Calculated properties

acac_ad + CH₃OH_ad → Hacac_ad + CH₃O_ad on the (110) surface of Mo, Hacac: acetylacetone (enol), acac: acetylacetonate by harmonic transition-state theory on RPBE//rev-vdW-DF2 -> log10 of the backward rate constant in s⁻¹ (300 °C, per site at unit coverages) 9.4